Simulation summary

compound; space group; case; functional; remark; substitution energy [eV]
magnesium yttrium oxide MgY3O; R-3m, rhombohedral; Cd dopant on a Mg site, 1 in every 7 substituted; r2SCAN+SOC; doubtful: it includes the strain energy of another functional's geometry; -0.71
La-Pt compound La3Pt4; R-3, rhombohedral; Co dopant on a Pt site (site 2 of 3), 1 in every 16 substituted; DFT-r2SCAN; -; 2.83
alpha-TcCl3; -; Fe dopant on a Tc site, 1 in every 6 substituted; r2SCAN+D3(BJ); doubtful: the cells may be in different spin or electronic states, so their differences needn't come from the stated change; 0.93
Sn3Si5Ge8; I-4, tetragonal; In dopant on a Si site (site 2 of 3), 1 in every 10 substituted; r2SCAN+rVV10; -; 0.45
zirconium sulfide ZrS3; P21/m, monoclinic; Bi dopant on a Zr site, 1 in every 8 substituted; PET-OMat-S+D3(BJ) (machine-learned potential); -; 5.11
Sc-Ru-Ni-Zn compound ScRuNiZn; F-43m, cubic; La dopant on a Sc site, 1 in every 8 substituted; r2SCAN+SOC; doubtful: it includes the strain energy of another functional's geometry; 1.60
SrRhPF; P4/nmm, tetragonal; In dopant on a Rh site, 1 in every 8 substituted; DFT (LDA); doubtful: it includes the strain energy of another functional's geometry; 2.64
Cu2CdSnS2Se2; C2, monoclinic; Pb dopant on a Sn site, 1 in every 4 substituted; DFT-HSE06; -; 0.94
Sr2HgP2; Cmc21; Sb substituting for P (8-fold site), 1 in 12; PBEsol+D3; doubtful: it includes the strain energy of another functional's geometry; 0.42
Hf3ZrS5Se3; P3m1, trigonal; Lu dopant on a Hf site (site 2 of 3), 1 in every 9 substituted; r2SCAN+D3(BJ)-ATM; -; 0.38
cubic perovskite SrFeO3; Pm-3m, cubic; Sn dopant on a Fe site, 1 in every 7 substituted; DFT-PBEsol; doubtful: two programs disagree under PBEsol; -0.05
Mg2TiPd9; P4/mmm; W substituting for Ti, 1 in 4; rev-vdW-DF2; doubtful: it includes the strain energy of another functional's geometry; 1.91
magnesium phosphide MgP2; Cmce, orthorhombic; Sn dopant on a P site (4-fold site), 1 in every 24 substituted; r2SCAN+SOC; doubtful: it includes the strain energy of another functional's geometry; 1.86
Ba-Au-Ag compound Ba2Au5Ag5; Pmmm, orthorhombic; Ca dopant on a Ba site (next to 12 Ag and 6 Au), 1 in every 4 substituted; DFT-r2SCAN; -; 0.06
lutetium thallium carbide Lu3TlC; Pm-3m, cubic; Sr dopant on a Lu site, 1 in every 24 substituted; DFT-HSE06; -; 2.00
iron copper oxide FeCu3O6; Cmmm, orthorhombic; F dopant on an O site (4-fold site), 1 in every 18 substituted; DFT-r2SCAN; "not the ground state; doubtful"; -2.32